How well do first-principles methods describe Gd2Te3 (Pnma)?

Density
- calculated, r²SCAN+rVV10: 7.53 g/cm³
- calculated, DFT (r2SCAN): 7.39 g/cm³
- calculated, DFT (PBEsol): 7.811 g/cm³
- measured: 7.7 g/cm³ (orthorhombic, 298 K)